r²SCAN molecular dynamics run on surface obtained by adding 4.0 O atoms per nm² to bare Ru(0001), recoil ejection of Ru from the surface, Ru launched straight out along the surface normal, E_recoil = 9.804 eV, 9×Ru-Ru + 1×Ru-O bonds, 1.13 Å under the highest atom, A = 0.76 nm², T = 0 K, one run finished: greatest force pulling the Ru back = 4.05 eV/Å, rise of the Ru at the greatest force = 0.49 Å, angle of its flight from the normal (as the Ru comes clear) = 18 degrees, kinetic energy of its lateral motion (as the Ru comes clear) = 0.08 eV, kinetic energy of the slab (as the Ru comes clear) = 0.42 eV, largest displacement in the slab (as the Ru comes clear) = 0.21 Å